Benchmark for bracewellite (CrO(OH))

### Density
| source | value | notes |
|---|---|---|
| r2SCAN+U | 4.32 g/cm³ | calculated |
| r2SCAN meta-GGA | 4.334 g/cm³ | calculated |
| r2SCAN+U+rVV10 | 4.37 g/cm³ | calculated |
| DFT (PBE) | 4.253 g/cm³ | calculated |
| r2SCAN+rVV10 | 4.41 g/cm³ | calculated |
| experiment | 4.47 g/cm³ | bracewellite, single crystal |
| experiment | 4.286 g/cm³ | bracewellite, X-ray density |